- In1 Mg7 (Fm-3m, No. 225): PBEsol formation energy per atom -0.04 eV per atom
- Cu4 Nb1 Ti1 (Immm, No. 71): PBEsol (remark: doubtful: it relaxed to a cell whose proportions differ from the given one's by over 8%) DOS near EF (about ±0.4 eV) 0.466 states/eV per atom
- strontium thioaluminate (I422, No. 97): HSE06+BSE refractive index at 589 nm including excitonic effects 2.299
- Ti4S2Se5Te (P3m1): r²SCAN+D3(BJ) (remark: without LO-TO splitting) top zone-centre optical mode 354 cm^-1
- Ga1 In3 S1 Se3 (Cm, No. 8), uniaxially strained by +1.5% along [001], zero transverse strain: r²SCAN+D3(BJ) strain energy per atom 1.505 meV/atom, uniaxial normal stress (compression negative) 1.157 GPa
- Br1 Cs1 F2 Sn1 (Cm, No. 8): LDA formation energy per atom -2.25 eV per atom
- Br1 F2 K3 (Immm, No. 71), +3% [100] uniaxial strain: r2SCAN static relative permittivity 5.5
- Cs4 Si1 Sn1 Zn2 (Amm2, No. 38): HSE06 lowest optical-branch frequency at the BZ center (negative for an imaginary mode) 29.40 cm^-1
- HfZrAg (P4/nmm): mBEEF average volume per atom 20.4 Å³ per atom
- Al4 Ru5 Ta1 (P4/mmm, No. 123): vdW-DF3-opt2 theoretical energy band gap 0.00 eV
- Al1 As5 Ga1 In3 (Cm, No. 8): PET-OMat-S+D3(BJ) (machine-learned potential) formation energy per atom -0.23 eV per atom
- Cl2 Hf1 Te1 (R3m, No. 160): rev-vdW-DF2 θD from elastic constants 206.5 K
- C1 Mg2 Sc6 (Fm-3m, No. 225), using the Mg2Sc6O cell parameters: r2SCAN mean nearest-neighbour distance 2.455 Å, avg. NN distance at the C site (6 neighbors) 2.236 Å
- Pt1 S4 Sn1 (P-3m1, No. 164): rev-vdW-DF2 harmonic mean of the directional hole effective masses 1.217 mₑ, Voigt–Reuss–Hill shear modulus 26.50 GPa, modulus of elasticity (Hill average) 65.63 GPa, C11 156.8 GPa, C12 44.98 GPa
- Ag3 Ca1 Ga1 (I4mm, No. 107): HSE06 DOS near EF (about ±0.2 eV) 0.340 states/eV per atom
- Co1 Zn1 Zr1 (Cmcm, No. 63), -1.6% [001] uniaxial strain: MACE-MPA-0 (machine-learned potential) lowest optical-branch frequency at the BZ center (negative for an imaginary mode) 115.5 cm^-1